Compound; Case; Functional; Remark; Result
bare (001) surface of monoclinic HfO₂; "surface O atom (bonded to 2 Hf, and to Mo of the adsorbate; 0.5 Å above the adsorbate-free surface's top heavy atom) beside reacted MoF6 (split into F4Mo (on Hf and O) and 2 × F (on Hf)), coverage 0.95 per nm²"; PBEsol ΔSCF on r²SCAN+rVV10 geometries; "its lab check passed, but had no case like this; the surface is metastable, as it has a lower form; other products may be lower; less sure, as electrons probably drifted into a level that the hole pulls down"; "O 1s BE (vs. E_vac of the adsorbate-free surface, one-point calibration to experiment) 537.92 eV; ΔBE(O 1s) vs. the substrate peak 1.73 eV"
clean (10-10) surface of wurtzite ZnO; "surface O atom (bonded to 4 Zn; 0.2 Å below the adsorbate-free surface's top heavy atom) beside the adsorbed product of the step Si2Cl6 → SiCl3* + SiCl3* (SiCl3 = trichlorosilyl), coverage 0.75 per nm²"; HSE06 ΔSCF on r²SCAN+rVV10 geometries; "its lab check passed, but had no case like this; the product may have lower forms"; "O 1s BE (vs. E_vac of the adsorbate-free surface, one-point calibration to experiment) 534.78 eV; ΔBE(O 1s) vs. the substrate peak -0.59 eV"
hydroxylated β-Ga₂O₃(010) at a terminal OH coverage of 5.8 nm⁻² and a bridging OH coverage of 5.8 nm⁻²; "O atom (bonded to H and C, and to Ga of the surface; donating 2 H bonds to O) of intact adsorbed MeOH, coverage 0.73 per nm²"; r²SCAN ΔSCF on r²SCAN+rVV10 geometries; its lab check passed, but had no case like this; "O 1s BE (vs. E_vac of the adsorbate-free surface, one-point calibration to experiment) 538.70 eV; ΔBE(O 1s) vs. the substrate peak 2.96 eV; initial-state part of BE(O 1s) − BE(substrate O 1s) 1.59 eV; ΔBE_final(O 1s) vs. substrate peak 1.37 eV"
hydroxylated anatase TiO₂ (001) facet with 4.7 singly coordinated OH groups per nm²; "surface O atom (bonded to 2 Ti, and to Hf of the adsorbate; 1.4 Å below the adsorbate-free surface's top heavy atom) beside intact adsorbed Hf(OMe)4, coverage 0.78 per nm²"; HSE06 ΔSCF on r²SCAN+rVV10 geometries; "its lab check passed, but had no case like this; the real surface's full reconstruction is left out"; "O 1s BE (vs. E_vac of the adsorbate-free surface, one-point calibration to experiment) 535.58 eV; ΔBE(O 1s) vs. the substrate peak -0.18 eV"